YMnGa in P-62m; r2SCAN+DMFT at 600 K with a fixed double counting, paramagnetic, with an assumed rate for phonons; DMFT resistivity at 600 K: 267 μΩ-cm; paramagnetic-state thermoelectric power at 600 K from dynamical mean-field theory: 8 uV/K
CrGe<sub>5</sub>Te<sub>6</sub>Se in R3m, double counting: fixed, bands: r2scan, kelvin: 600; r2SCAN+DMFT at 600 K with a fixed double counting, paramagnetic, with an assumed rate for phonons (remark: with mostly assumed scattering); DMFT resistivity at 600 K: 153 μΩ-cm; DFT+DMFT thermopower S(600 K): 16 uV/K
Zr<sub>2</sub>VCo in Pnma, double counting: fixed, bands: r2scan, kelvin: 600; r2SCAN+DMFT at 600 K with a fixed double counting, paramagnetic, with an assumed rate for phonons (remark: with mostly assumed scattering); DMFT resistivity at 600 K: 83 μΩ-cm; DFT+DMFT thermopower S(600 K): 4 uV/K
CuNi<sub>6</sub>O<sub>12</sub> in I4<sub>1</sub>/amd, double counting: following, bands: r2scan, kelvin: 600; r2SCAN+DMFT at 600 K, paramagnetic, with an assumed rate for phonons; DMFT resistivity at 600 K: 2038 μΩ-cm
FeCo4Ni2CuB4 in Pm, double counting: fixed, bands: r2scan, kelvin: 600; r2SCAN+DMFT at 600 K with a fixed double counting, paramagnetic, with an assumed rate for phonons; DMFT resistivity at 600 K: 100 μΩ-cm
CsFe<sub>4</sub>Te<sub>4</sub> in Cmmm, double counting: fixed, bands: r2scan, kelvin: 600; r2SCAN+DMFT at 600 K with a fixed double counting, paramagnetic, with an assumed rate for phonons; DMFT resistivity at 600 K: 1009 μΩ-cm; paramagnetic-state thermoelectric power at 600 K from dynamical mean-field theory: -8 uV/K
FeCoB<sub>2</sub> in Pmn2<sub>1</sub>, double counting: fixed, bands: r2scan, kelvin: 600; r2SCAN+DMFT at 600 K with a fixed double counting, paramagnetic, with an assumed rate for phonons; DMFT resistivity at 600 K: 153 μΩ-cm
Mn<sub>5</sub>Fe<sub>2</sub> in Cmmm, double counting: fixed, bands: r2scan, kelvin: 600; r2SCAN+DMFT at 600 K with a fixed double counting, paramagnetic, with an assumed rate for phonons; DMFT resistivity at 600 K: 102 μΩ-cm; DFT+DMFT thermopower S(600 K): -7 uV/K
MnCu<sub>7</sub> in C2/m; r2SCAN+DMFT at 600 K with a fixed double counting, paramagnetic, with an assumed rate for phonons; DMFT resistivity at 600 K: 69 μΩ-cm; DFT+DMFT thermopower S(600 K): 27 uV/K
YFe<sub>2</sub>B<sub>2</sub> in I4/mmm, double counting: fixed, bands: r2scan, kelvin: 600; r2SCAN+DMFT at 600 K with a fixed double counting, paramagnetic, with an assumed rate for phonons; DMFT resistivity at 600 K: 74 μΩ-cm
Mn<sub>13</sub>Co<sub>10</sub>B<sub>6</sub> in Fm-3m, double counting: fixed, bands: r2scan, kelvin: 600; r2SCAN+DMFT at 600 K with a fixed double counting, paramagnetic, with an assumed rate for phonons; DMFT resistivity at 600 K: 100 μΩ-cm; DFT+DMFT thermopower S(600 K): -5 uV/K
Co5Pt4 in I4/mmm; r2SCAN+DMFT at 600 K with a fixed double counting, paramagnetic, with an assumed rate for phonons; DMFT resistivity at 600 K: 29 μΩ-cm
LiTaCo<sub>2</sub> in Fm-3m, double counting: fixed, bands: r2scan, kelvin: 600; r2SCAN+DMFT at 600 K with a fixed double counting, paramagnetic, with an assumed rate for phonons (remark: with mostly assumed scattering); DMFT resistivity at 600 K: 66 μΩ-cm; DFT+DMFT thermopower S(600 K): -2 uV/K
CoNi<sub>3</sub> in P-6m2, double counting: fixed, bands: r2scan, kelvin: 600; r2SCAN+DMFT at 600 K with a fixed double counting, paramagnetic, with an assumed rate for phonons; DMFT resistivity at 600 K: 37 μΩ-cm; DFT+DMFT thermopower S(600 K): 0.0 uV/K
Ti<sub>4</sub>V<sub>4</sub>Fe<sub>15</sub>Si<sub>9</sub> in F-43m, double counting: fixed, bands: r2scan, kelvin: 600; r2SCAN+DMFT at 600 K with a fixed double counting, paramagnetic, with an assumed rate for phonons; DMFT resistivity at 600 K: 232 μΩ-cm
CoRu<sub>3</sub> in P-6m2; r2SCAN+DMFT at 600 K with a fixed double counting, paramagnetic, with an assumed rate for phonons (remark: with mostly assumed scattering); DMFT resistivity at 600 K: 18 μΩ-cm
MgFe2As2 in P2/c, double counting: fixed, bands: r2scan, kelvin: 600; r2SCAN+DMFT at 600 K with a fixed double counting, paramagnetic, with an assumed rate for phonons; DMFT resistivity at 600 K: 261 μΩ-cm; DFT+DMFT thermopower S(600 K): -20 uV/K
Li<sub>3</sub>Mn<sub>3</sub>Ge<sub>2</sub> in P-4m2, double counting: fixed, bands: r2scan, kelvin: 600; r2SCAN+DMFT at 600 K with a fixed double counting, paramagnetic, with an assumed rate for phonons; DMFT resistivity at 600 K: 399 μΩ-cm; paramagnetic-state thermoelectric power at 600 K from dynamical mean-field theory: -21 uV/K
Fe<sub>5</sub>O<sub>8</sub> in P4<sub>3</sub>32, double counting: following, bands: pbesol, kelvin: 600; PBEsol+DMFT at 600 K, paramagnetic, with an assumed rate for phonons; DMFT resistivity at 600 K: 575 μΩ-cm; DFT+DMFT thermopower S(600 K): 54 uV/K
K3Na4Mn12Ga4As12Te4 in P-3m1, double counting: fixed, bands: r2scan, kelvin: 600; r2SCAN+DMFT at 600 K with a fixed double counting, paramagnetic, with an assumed rate for phonons; DMFT resistivity at 600 K: 2578 μΩ-cm; paramagnetic-state thermoelectric power at 600 K from dynamical mean-field theory: 104 uV/K
TiTa<sub>4</sub>Fe<sub>6</sub>Sb<sub>5</sub> in P1; r2SCAN+DMFT at 600 K with a fixed double counting, paramagnetic, with an assumed rate for phonons; DMFT resistivity at 600 K: 3286 μΩ-cm
Fe<sub>2</sub>Co<sub>3</sub>NiGaSi in R3m, double counting: fixed, bands: r2scan, kelvin: 600; r2SCAN+DMFT at 600 K with a fixed double counting, paramagnetic, with an assumed rate for phonons; DMFT resistivity at 600 K: 173 μΩ-cm; DFT+DMFT thermopower S(600 K): -33 uV/K
CoPd<sub>2</sub>Ag in P-6m2, double counting: fixed, bands: r2scan, kelvin: 600; r2SCAN+DMFT at 600 K with a fixed double counting, paramagnetic, with an assumed rate for phonons; DMFT resistivity at 600 K: 65 μΩ-cm; DFT+DMFT thermopower S(600 K): -23 uV/K
Ba<sub>4</sub>ScCrMo<sub>2</sub>O<sub>12</sub> in R-3m, double counting: following, bands: r2scan, kelvin: 600; r2SCAN+DMFT at 600 K, paramagnetic, with an assumed rate for phonons; DMFT resistivity at 600 K: 518 μΩ-cm; DFT+DMFT thermopower S(600 K): -45 uV/K